Simulation summary

With HSE, we obtain for VCrCl4I2 (C2/m) (remark: not the ground state) an orientationally averaged effective hole mass (harmonic average) of 2.946 mₑ and a highest spin magnetic moment among all atomic sites of 2.948 μB.

Calculations on MgGa2SeSTe2 (P1) with r²SCAN yield an orientationally averaged effective hole mass (harmonic average) of 0.803 mₑ, a polycrystalline shear modulus in the Voigt-Reuss-Hill approximation of 18.85 GPa, an E_VRH of 47.88 GPa, a ΔE_mix vs. P1 MgGa2Se2Te2 and P1 MgGa2S2Te2 of 0.971 meV per atom, a Poisson's ratio (Hill) of 0.270 and a longitudinal wave velocity of the polycrystalline aggregate of 3.662 km/s.

Calculations on La2YAlO6 (P21/c) with GGA-PBEsol yield an orientationally averaged effective hole mass (harmonic average) of 1.477 mₑ and a ΔE_mix vs. Pnma LaYO3 and Pnma LaAlO3 of 60.23 meV per atom.

With r²SCAN-L, we obtain for Mg2CdZn2Se5 (I-4m2) an orientationally averaged effective hole mass (harmonic average) of 0.449 mₑ.